DFT results

PET-OMat-S (machine-learned potential) gives CdO (space group Fm-3m, no. 225) a longitudinal speed of sound in a polycrystal of 4.793 km/s, a transverse speed of sound in a polycrystal of 2.330 km/s and an elastic Debye temperature of 325.8 K. Experiment gives it a Debye temperature of 415 K (cubic). GGA-PBEsol predicts that Zr4Co3NiBi4 (space group P-43m, no. 215) has a longitudinal speed of sound in a polycrystal of 4.617 km/s, a transverse speed of sound in a polycrystal of 2.536 km/s and an elastic Debye temperature of 313.3 K. GGA-PBEsol gives Mn3Pd7 (space group C2/m, no. 12) (remark: not the ground state) a longitudinal speed of sound in a polycrystal of 4.908 km/s, a transverse speed of sound in a polycrystal of 2.419 km/s and an elastic Debye temperature of 332.8 K. GGA-PBEsol gives V2Ni3 (space group Cmcm, no. 63) a longitudinal speed of sound in a polycrystal of 6.284 km/s, a transverse speed of sound in a polycrystal of 3.099 km/s and an elastic Debye temperature of 461.5 K.